Simulation summary

Formula  Case  Method  Remark  ¹¹⁵In hyperfine tensor average (Axx + Ayy + Azz)/3 [MHz]  Weakest principal hyperfine coupling to the indium-115 nucleus [MHz]  A_mid(¹¹⁵In) (hyperfine principal value of intermediate magnitude) [MHz]  ¹¹⁵In A-tensor principal value (largest by absolute value) [MHz]
amorphous In-Ga-Zn oxide (In:Ga:Zn = 1:1:2)  In atom (neighbours O at 2.07, 2.09, 2.10 and 2.18 Å; nearest metal Zn at 3.00 Å; 2.02 Å from the defect) at an O vacancy (charge +1; the missing O was bonded to 1 In, 1 Ga and 1 Zn; nearest metals Ga at 1.6 Å, In at 2.0 Å, Zn at 2.4 Å, Zn at 3.2 Å and Zn at 3.3 Å)  HSE06 on r²SCAN geometries  not checked against measurements; a learned potential made the glass; this method's Ga and In couplings were 30 to 70% too small in two measured radicals; the isotropic part lacks core polarization; this form is never the stable one in HSE06  684  651  656  745
a-InGaZnO₄ at a low density of 5.53 g/cm³  In atom (neighbours O at 2.02, 2.11, 2.12, 2.13 and 2.21 Å; nearest metal Ga at 3.01 Å; 2.69 Å from the defect) at interstitial H (charge 0; as H on metal; nearest metals In at 2.1 Å, In at 2.7 Å, In at 2.8 Å, Zn at 3.0 Å and In at 3.4 Å)  HSE06 on r²SCAN geometries  a learned potential made the glass; this method's Ga and In couplings were 30 to 70% too small in two measured radicals; the isotropic part lacks core polarization; this form is never the stable one in HSE06  -98.0  -95.0  -95.0  -102
amorphous mixed oxide of indium, gallium and zinc in the atomic proportions 5:1:6  In atom (neighbours O at 2.18, 2.19, 2.21, 2.24 and 2.26 Å; nearest metal Zn at 3.16 Å; 4.48 Å from the defect) at interstitial H (charge 0; as H on metal; nearest metals Zn at 1.8 Å, Zn at 1.8 Å, Zn at 1.8 Å, In at 2.9 Å and Zn at 3.3 Å)  DFT (r2SCAN)  a learned potential made the glass; the structure isn't a minimum in HSE06; this method's Ga and In couplings were 30 to 70% too small in two measured radicals; the isotropic part lacks core polarization; this form is never the stable one in HSE06  -52.1  -49.9  -53.0  -53.5
amorphous mixed oxide of indium, gallium and zinc in the atomic proportions 2:1:2  In atom (neighbours O at 2.09, 2.12, 2.13, 2.18, 2.18 and 2.26 Å; nearest metal Ga at 2.89 Å; 6.94 Å from the defect) at an O vacancy holding one H (charge 0; as H on metal; the missing O was bonded to 2 In and 2 Zn; nearest metals Zn at 1.9 Å, In at 2.1 Å, In at 2.3 Å, Zn at 2.4 Å and Ga at 2.7 Å)  LAK on r²SCAN geometries  not checked against measurements; a learned potential made the glass; it may ionize in a larger cell; the isotropic part lacks core polarization; this form is never the stable one in HSE06  49.1  48.7  48.8  50.0